At the HSEsol level, BaMn2Sb2 [#139] shows a heat of formation of -0.79 eV/atom.